Relaxed structures from a DFT study of P on Sb's site at the Ga core of the 90° Shockley partial in GaSb (F-43m)

They can include metastable forms and reference structures, such as a clean host or a free molecule. Learned potentials proposed many of the starting structures, and made any amorphous part.

The defect in the dipole's cell (Ga288PSb287), relaxed in r2SCAN:
576
Lattice="21.2393 -21.3152 0.0118 23.7565 21.3152 -0.032 0 0 17.3492" pbc="T T T"
Sb 22.134 -18.21 0.007
Sb 16.977 -14.636 0.01
Ga 19.489 -13.751 0.012
Ga 26.956 -13.721 0.003
Sb 11.88 -11.085 0.02
Sb 19.447 -11.089 0.009
Sb 26.921 -11.08 0
Ga 21.958 -10.211 0.005
Sb 29.428 -7.568 -0.007
Sb 21.986 -7.55 0.006
Ga 24.493 -6.658 0.002
Ga 31.919 -6.705 0.015
Ga 9.285 -6.576 0.001
Ga 16.983 -6.644 -0.001
Sb 31.967 -4.053 0.015
Sb 24.611 -3.997 0.002
Ga 4.145 -3.099 0.028
Ga 19.653 -3.109 -0.001
Ga 27.121 -3.098 -0.007
Sb 20.004 -0.461 -0.001
Ga 1.28 0.452 0.007
Sb 22.851 3.104 -0.004
Sb 38.354 3.066 0.005
Sb 15.505 3.221 -0.003
Ga 17.984 4.047 0
Ga 25.376 4.013 -0.005
Ga 40.852 4.019 -0.01
Sb 33.098 6.609 0.023
Sb 18.061 6.681 0.003
Sb 25.498 6.671 -0.003
Ga 35.628 7.532 -0.006
Ga 20.545 7.562 -0.004
Ga 28.02 7.554 0.001
Sb 20.573 10.209 0
Sb 28.063 10.218 -0.002
Ga 15.604 11.038 0.024
Ga 23.06 11.11 -0.008
Ga 30.579 11.107 0.01
Sb 23.026 13.766 -0.011
Sb 30.553 13.778 -0.004
Ga 18.053 14.571 -0.015
Ga 25.518 14.661 -0.012
Sb 25.409 17.316 -0.016
Ga 20.404 18.182 -0.017
Sb 3.839 -0.444 0.07
Ga 33.074 3.915 0.069
Sb 15.582 13.677 0.066
Ga 34.467 -3.261 0.188
Ga 14.915 0.663 0.333
Sb 34.989 -0.681 0.694
Ga 12.621 0.655 1.344
Sb 37.628 -0.656 1.918
Sb 13.222 -3.858 2.001
Sb 11.868 3.152 2.023
Sb 28.193 -14.644 2.144
Sb 30.626 -11.107 2.141
Ga 13.171 -6.544 2.092
Ga 15.852 -3.045 2.139
Sb 31.105 -0.497 2.121
Sb 23.726 -0.445 2.15
Ga 26.277 0.461 2.092
Ga 42.538 0.472 2.129
Ga 7.031 4.026 2.103
Ga 14.28 4.142 2.13
Ga 9.415 7.579 2.091
Ga 24.124 18.198 2.148
Sb 23.811 20.859 2.139
Sb 18.396 -18.193 2.176
Ga 20.889 -17.297 2.178
Sb 20.758 -14.645 2.174
Ga 15.66 -13.792 2.179
Ga 23.254 -13.768 2.165
Sb 15.652 -11.103 2.17
Sb 23.206 -11.11 2.167
Ga 33.125 -10.293 2.157
Ga 18.178 -10.208 2.179
Ga 25.693 -10.207 2.171
Ga 10.617 -10.14 2.187
Sb 33.114 -7.666 2.163
Sb 25.716 -7.554 2.17
Sb 18.212 -7.534 2.185
Sb 10.623 -7.436 2.167
Ga 20.742 -6.66 2.177
Ga 28.21 -6.676 2.16
Sb 5.455 -3.971 2.199
Sb 20.864 -3.996 2.182
Sb 28.303 -4.019 2.162
Ga 38.005 -3.271 2.167
Ga 30.798 -3.156 2.186
Ga 23.392 -3.095 2.167
Ga 7.958 -3.015 2.232
Sb 16.397 -0.428 2.234
Ga 18.892 0.445 2.197
Sb 4.591 3.087 2.173
Sb 19.143 3.1 2.171
Sb 26.635 3.108 2.151
Ga 36.936 3.865 2.166
Ga 21.639 4 2.168
Ga 29.206 3.971 2.16
Sb 29.295 6.647 2.161
Sb 36.885 6.575 2.155
Sb 21.759 6.655 2.165
Sb 14.348 6.751 2.166
Ga 31.84 7.512 2.204
Ga 16.843 7.557 2.172
Ga 24.257 7.562 2.166
Sb 16.854 10.19 2.187
Sb 24.302 10.221 2.165
Sb 31.867 10.209 2.177
Ga 19.329 11.086 2.169
Ga 26.806 11.117 2.165
Sb 19.292 13.733 2.168
Sb 26.785 13.779 2.162
Ga 21.766 14.638 2.159
Ga 29.292 14.683 2.171
Sb 21.656 17.291 2.15
Ga 35.588 -6.818 2.275
Ga 5.083 0.446 2.257
Sb 34.289 3.012 2.291
Sb 35.562 -4.186 2.375
Sb 7.668 -0.354 2.351
Ga 33.551 0.446 2.61
Sb 12.666 -0.384 3.874
Ga 12.074 -2.977 4.226
Sb 41.244 -0.461 4.237
Ga 29.872 0.449 4.242
Ga 38.666 0.455 4.198
Ga 10.668 4.106 4.221
Sb 10.655 6.733 4.247
Sb 24.484 -14.661 4.342
Sb 16.974 -14.65 4.341
Ga 19.487 -13.763 4.341
Ga 26.965 -13.782 4.329
Sb 11.878 -11.093 4.349
Sb 19.449 -11.101 4.341
Sb 26.91 -11.133 4.331
Ga 29.39 -10.258 4.316
Ga 14.394 -10.155 4.329
Ga 21.96 -10.222 4.336
Sb 21.991 -7.561 4.337
Sb 29.382 -7.625 4.328
Sb 14.408 -7.462 4.301
Ga 31.882 -6.852 4.332
Ga 24.493 -6.661 4.336
Sb 31.882 -4.234 4.329
Sb 24.609 -4.003 4.331
Ga 19.619 -3.088 4.347
Ga 27.113 -3.109 4.327
Sb 27.383 -0.454 4.303
Ga 1.254 0.457 4.33
Sb 15.431 3.098 4.274
Sb 22.864 3.104 4.332
Sb 38.323 3.1 4.319
Sb 8.202 3.226 4.318
Ga 17.917 3.981 4.333
Ga 25.391 4.007 4.323
Ga 40.849 4.005 4.305
Sb 18.032 6.635 4.339
Sb 25.513 6.671 4.327
Ga 20.52 7.53 4.333
Ga 35.628 7.518 4.333
Ga 13.127 7.596 4.333
Ga 28.036 7.564 4.326
Sb 13.119 10.219 4.339
Sb 20.558 10.182 4.332
Sb 28.087 10.237 4.327
Ga 23.043 11.092 4.334
Ga 30.61 11.147 4.337
Sb 23.009 13.748 4.33
Sb 30.62 13.834 4.33
Ga 18.055 14.596 4.346
Ga 25.499 14.641 4.327
Sb 25.385 17.296 4.319
Ga 20.412 18.201 4.314
Sb 22.13 -18.206 4.351
Ga 24.605 -17.308 4.352
Ga 16.956 -6.607 4.351
Ga 9.385 -6.49 4.358
Sb 39.22 -4.071 4.362
Sb 17.043 -3.935 4.36
Sb 9.407 -3.782 4.36
Ga 4.113 -3.122 4.354
Sb 3.759 -0.464 4.357
Sb 19.982 -0.441 4.418
Ga 15.15 0.427 4.389
Ga 22.533 0.453 4.356
Sb 30.434 3.066 4.357
Sb 33.092 6.599 4.405
Ga 15.619 11.03 4.365
Sb 15.605 13.657 4.406
Ga 34.292 -3.289 4.541
Ga 33.057 3.902 4.466
Ga 8.787 0.661 4.659
Sb 33.806 -0.694 5.066
Ga 11.063 0.647 5.686
Sb 31.153 -0.669 6.261
Sb 37.68 -0.5 6.435
Ga 42.496 0.456 6.42
Sb 11.814 3.135 6.367
Ga 9.428 7.571 6.437
Sb 18.362 -18.204 6.513
Ga 20.86 -17.309 6.517
Sb 20.743 -14.653 6.516
Sb 28.19 -14.62 6.519
Ga 23.24 -13.771 6.514
Ga 15.708 -13.74 6.51
Sb 15.674 -11.069 6.495
Sb 23.193 -11.115 6.511
Sb 30.632 -11.107 6.484
Ga 33.118 -10.254 6.519
Ga 10.622 -10.161 6.523
Ga 18.198 -10.197 6.508
Ga 25.685 -10.23 6.5
Sb 25.7 -7.578 6.505
Sb 33.111 -7.627 6.529
Sb 10.632 -7.465 6.523
Sb 18.229 -7.535 6.502
Ga 20.755 -6.662 6.505
Ga 28.192 -6.715 6.5
Ga 13.168 -6.551 6.493
Sb 28.254 -4.07 6.503
Sb 5.429 -4.004 6.511
Sb 20.877 -4.003 6.501
Sb 13.215 -3.861 6.482
Ga 30.744 -3.272 6.479
Ga 37.966 -3.167 6.509
Ga 23.403 -3.101 6.501
Ga 7.921 -3.045 6.509
Sb 23.747 -0.452 6.514
Ga 26.256 0.478 6.493
Sb 4.595 3.108 6.51
Sb 19.121 3.089 6.505
Sb 26.614 3.121 6.503
Ga 14.299 4 6.46
Ga 21.632 3.986 6.497
Ga 29.166 4.007 6.496
Ga 37.044 3.996 6.527
Ga 7.041 4.059 6.52
Sb 14.328 6.65 6.481
Sb 21.754 6.647 6.501
Sb 29.279 6.671 6.505
Sb 36.95 6.667 6.503
Ga 16.813 7.522 6.509
Ga 24.257 7.546 6.496
Ga 31.816 7.548 6.541
Sb 16.841 10.164 6.531
Sb 24.299 10.206 6.498
Sb 31.859 10.229 6.515
Ga 19.323 11.056 6.502
Ga 26.804 11.097 6.497
Sb 19.298 13.702 6.5
Sb 26.774 13.758 6.493
Ga 21.761 14.642 6.496
Ga 29.28 14.653 6.492
Sb 21.656 17.3 6.489
Ga 24.127 18.204 6.488
Sb 23.802 20.866 6.463
Ga 35.598 -6.803 6.579
Sb 35.57 -4.172 6.648
Ga 15.809 -3.007 6.554
Sb 7.344 -0.429 6.611
Ga 4.862 0.448 6.558
Ga 18.672 0.449 6.58
Sb 34.524 3.065 6.636
Sb 16.069 -0.348 6.736
Ga 35.248 0.493 6.943
Sb 11.065 -0.415 8.199
Ga 30.136 0.452 8.544
Sb 14.442 -7.511 8.642
Ga 11.71 -3.005 8.553
Sb 27.549 -0.456 8.595
Sb 41.402 -0.463 8.635
Ga 38.915 0.439 8.56
Sb 30.472 3.095 8.636
Ga 10.683 4.086 8.553
Sb 10.646 6.712 8.604
Ga 13.131 7.553 8.646
Sb 22.122 -18.21 8.686
Ga 24.597 -17.312 8.685
Sb 24.491 -14.657 8.682
Sb 16.977 -14.637 8.686
Ga 19.489 -13.751 8.689
Ga 26.96 -13.732 8.679
Sb 11.877 -11.081 8.701
Sb 19.447 -11.089 8.684
Sb 26.923 -11.088 8.675
Ga 14.405 -10.188 8.669
Ga 21.958 -10.212 8.682
Ga 29.414 -10.215 8.654
Sb 21.986 -7.551 8.682
Sb 29.428 -7.569 8.669
Ga 24.493 -6.659 8.675
Ga 31.919 -6.705 8.691
Ga 9.301 -6.613 8.694
Ga 16.982 -6.645 8.675
Sb 31.968 -4.053 8.69
Sb 39.21 -4.1 8.654
Sb 9.209 -3.951 8.694
Sb 17.101 -3.984 8.67
Sb 24.61 -3.997 8.675
Ga 4.147 -3.107 8.692
Ga 19.653 -3.109 8.675
Ga 27.121 -3.099 8.668
Sb 20.003 -0.461 8.678
Ga 1.234 0.447 8.708
Ga 22.517 0.456 8.659
Sb 8.267 3.105 8.663
Sb 22.85 3.103 8.671
Sb 38.354 3.067 8.681
Sb 15.513 3.231 8.671
Ga 33.074 3.915 8.744
Ga 25.375 4.011 8.671
Ga 40.853 4.018 8.668
Ga 17.991 4.053 8.674
Sb 33.097 6.61 8.699
Sb 18.063 6.685 8.678
Sb 25.497 6.668 8.672
Ga 28.019 7.55 8.677
Ga 35.627 7.535 8.672
Ga 20.547 7.563 8.671
Sb 13.125 10.18 8.656
Sb 20.573 10.21 8.676
Sb 28.061 10.213 8.673
Ga 15.608 11.045 8.699
Ga 23.058 11.108 8.667
Ga 30.579 11.101 8.687
Sb 15.584 13.681 8.741
Sb 23.022 13.763 8.665
Sb 30.555 13.769 8.671
Ga 18.055 14.574 8.66
Ga 25.513 14.656 8.663
Sb 25.408 17.312 8.656
Ga 20.405 18.185 8.659
Sb 3.772 -0.454 8.77
Ga 8.602 0.43 8.775
Ga 34.468 -3.261 8.863
Ga 14.945 0.672 9.012
Sb 34.991 -0.681 9.368
Ga 12.653 0.667 10
Sb 37.629 -0.656 10.595
Sb 13.22 -3.852 10.683
Sb 11.877 3.155 10.69
Sb 28.192 -14.641 10.832
Sb 15.652 -11.103 10.846
Sb 23.206 -11.11 10.847
Sb 30.627 -11.108 10.819
Ga 33.125 -10.293 10.834
Ga 25.692 -10.205 10.843
Sb 33.114 -7.666 10.839
Sb 25.716 -7.554 10.842
Ga 28.21 -6.676 10.835
Ga 13.171 -6.54 10.772
Sb 28.303 -4.019 10.836
Ga 38.006 -3.272 10.843
Ga 23.392 -3.096 10.841
Ga 15.852 -3.045 10.818
Sb 31.105 -0.497 10.795
Sb 23.726 -0.445 10.825
Ga 26.277 0.461 10.767
Ga 42.54 0.472 10.826
Sb 4.593 3.089 10.839
Sb 19.143 3.1 10.846
Sb 26.635 3.108 10.827
Ga 36.936 3.865 10.842
Ga 7.033 4.03 10.812
Ga 21.64 4 10.843
Ga 29.206 3.972 10.835
Ga 14.286 4.148 10.805
Sb 29.295 6.648 10.837
Sb 36.885 6.575 10.832
Sb 21.76 6.655 10.841
Sb 14.35 6.756 10.841
Ga 9.416 7.579 10.771
Ga 16.845 7.56 10.848
Ga 24.258 7.563 10.841
Sb 24.302 10.222 10.84
Ga 19.33 11.088 10.845
Ga 26.807 11.118 10.839
Sb 19.293 13.734 10.844
Sb 26.786 13.779 10.835
Ga 21.767 14.639 10.836
Ga 29.293 14.684 10.84
Sb 21.656 17.292 10.825
Ga 24.125 18.199 10.823
Sb 18.396 -18.193 10.857
Ga 20.889 -17.298 10.861
Sb 20.758 -14.645 10.853
Ga 15.66 -13.792 10.855
Ga 23.254 -13.769 10.855
Ga 18.178 -10.208 10.855
Ga 10.618 -10.138 10.877
Sb 18.212 -7.535 10.861
Sb 10.625 -7.433 10.871
Ga 20.742 -6.66 10.852
Sb 5.454 -3.971 10.869
Sb 20.865 -3.997 10.858
Ga 30.798 -3.156 10.861
Ga 7.956 -3.014 10.902
Sb 16.398 -0.43 10.923
Ga 5.084 0.447 10.916
Ga 18.893 0.445 10.88
Ga 31.84 7.513 10.881
Sb 16.854 10.192 10.862
Sb 31.868 10.21 10.855
Sb 23.812 20.86 10.855
Ga 35.588 -6.818 10.95
Sb 34.289 3.013 10.966
Sb 35.562 -4.186 11.051
Sb 7.663 -0.36 11.127
Ga 33.551 0.446 11.284
Sb 12.632 -0.362 12.54
Ga 12.059 -2.956 12.9
Sb 41.235 -0.464 12.921
Ga 29.872 0.449 12.916
Ga 38.659 0.455 12.876
Sb 15.431 3.1 12.949
Ga 10.654 4.066 12.894
Sb 10.644 6.703 12.922
Sb 22.143 -18.207 13.03
Ga 24.629 -17.335 13.041
Sb 24.492 -14.678 13.024
Sb 16.974 -14.65 13.017
Ga 19.487 -13.763 13.018
Ga 26.959 -13.766 13.005
Sb 11.88 -11.096 13.031
Sb 19.45 -11.102 13.016
Sb 26.907 -11.122 13.006
Ga 29.39 -10.257 12.993
Ga 14.395 -10.154 13.004
Ga 21.96 -10.22 13.014
Sb 21.991 -7.56 13.013
Sb 29.382 -7.624 13.003
Sb 14.409 -7.46 12.978
Ga 31.882 -6.852 13.007
Ga 24.493 -6.66 13.009
Ga 16.958 -6.607 13.027
Sb 31.882 -4.234 13.004
Sb 39.219 -4.074 13.037
Sb 24.609 -4.003 13.005
Sb 17.044 -3.935 13.037
Ga 4.114 -3.11 13.019
Ga 19.619 -3.087 13.023
Ga 27.114 -3.108 13.001
Sb 27.384 -0.453 12.977
Ga 1.303 0.46 13.034
Ga 22.536 0.454 13.033
Sb 22.866 3.105 13.008
Sb 30.434 3.066 13.032
Sb 38.322 3.099 12.995
Sb 8.188 3.171 13.021
Ga 17.918 3.982 13.008
Ga 25.392 4.009 12.998
Ga 40.848 4.006 12.983
Sb 18.033 6.636 13.015
Sb 25.515 6.675 13.002
Ga 20.521 7.532 13.008
Ga 35.629 7.517 13.011
Ga 13.115 7.582 13.008
Ga 28.038 7.569 13.002
Sb 13.113 10.208 13.014
Sb 20.56 10.184 13.008
Sb 28.09 10.244 13.002
Ga 15.613 11.023 13.04
Ga 23.046 11.095 13.009
Ga 30.612 11.157 13.014
Sb 23.015 13.752 13.005
Sb 30.623 13.85 13.004
Ga 18.052 14.592 13.022
Ga 25.505 14.647 13.001
Sb 25.387 17.301 12.991
Ga 20.412 18.199 12.989
Ga 9.375 -6.445 13.054
Sb 9.382 -3.714 13.066
Sb 3.83 -0.452 13.064
Sb 19.985 -0.44 13.097
Ga 15.125 0.433 13.065
Ga 33.057 3.901 13.141
Sb 33.092 6.598 13.081
Sb 15.602 13.652 13.081
Ga 34.291 -3.289 13.216
Ga 8.687 0.576 13.525
Sb 33.803 -0.694 13.74
Ga 11.032 0.624 14.387
Sb 31.152 -0.67 14.936
Sb 11.809 3.114 15.043
Sb 37.67 -0.503 15.108
Ga 42.501 0.458 15.095
Ga 14.293 3.991 15.135
Ga 9.433 7.568 15.111
Sb 23.811 20.865 15.139
Sb 18.367 -18.203 15.188
Ga 20.867 -17.31 15.191
Sb 20.745 -14.654 15.191
Sb 28.189 -14.596 15.191
Ga 23.244 -13.777 15.188
Ga 15.707 -13.74 15.185
Sb 15.676 -11.069 15.169
Sb 23.194 -11.119 15.186
Sb 30.635 -11.11 15.158
Ga 33.118 -10.255 15.194
Ga 10.62 -10.152 15.198
Ga 18.199 -10.197 15.182
Ga 25.682 -10.224 15.175
Sb 25.698 -7.574 15.18
Sb 33.11 -7.628 15.204
Sb 10.629 -7.452 15.199
Sb 18.231 -7.535 15.177
Ga 20.756 -6.66 15.18
Ga 28.191 -6.713 15.174
Ga 13.168 -6.543 15.166
Sb 28.254 -4.069 15.177
Sb 20.878 -4.002 15.175
Sb 5.436 -3.946 15.186
Sb 13.208 -3.853 15.15
Ga 30.743 -3.272 15.153
Ga 37.964 -3.169 15.184
Ga 23.405 -3.101 15.176
Ga 15.805 -3.005 15.227
Ga 7.869 -2.824 15.194
Sb 23.751 -0.453 15.189
Ga 5.1 0.371 15.241
Ga 26.259 0.479 15.168
Sb 4.641 3.05 15.185
Sb 19.121 3.091 15.181
Sb 26.616 3.122 15.177
Ga 21.633 3.99 15.172
Ga 29.167 4.009 15.17
Ga 37.042 3.994 15.201
Ga 7.042 4.096 15.187
Sb 14.321 6.641 15.157
Sb 21.758 6.652 15.175
Sb 29.28 6.673 15.18
Sb 36.952 6.663 15.177
Ga 16.808 7.517 15.183
Ga 24.262 7.556 15.171
Ga 31.817 7.551 15.216
Sb 16.839 10.16 15.206
Sb 24.309 10.219 15.173
Sb 31.86 10.233 15.19
Ga 19.321 11.054 15.177
Ga 26.816 11.119 15.171
Sb 19.298 13.701 15.174
Sb 26.796 13.787 15.167
Ga 21.762 14.642 15.171
Ga 29.306 14.697 15.167
Sb 21.658 17.3 15.163
Ga 24.131 18.204 15.162
Ga 35.597 -6.804 15.254
Sb 35.569 -4.173 15.323
P 7.371 -0.415 15.3
Ga 18.666 0.45 15.254
Sb 34.522 3.065 15.31
Sb 16.058 -0.345 15.407
Ga 35.242 0.492 15.619
Sb 11.037 -0.426 16.878
Ga 11.702 -3.009 17.225
Ga 38.908 0.438 17.228
Ga 30.137 0.452 17.218
Ga 10.667 4.055 17.226
Ga 24.62 -17.338 17.345
Sb 24.499 -14.674 17.349
Ga 14.406 -10.188 17.341
Ga 29.414 -10.215 17.326
Sb 14.443 -7.51 17.312
Sb 39.209 -4.103 17.328
Sb 17.101 -3.983 17.341
Sb 9.18 -3.898 17.339
Sb 27.55 -0.456 17.27
Sb 41.392 -0.467 17.3
Ga 8.508 0.363 17.27
Ga 22.519 0.456 17.332
Sb 8.247 3.067 17.298
Sb 30.472 3.095 17.31
Sb 10.638 6.689 17.279
Ga 13.121 7.54 17.321
Sb 13.12 10.171 17.33
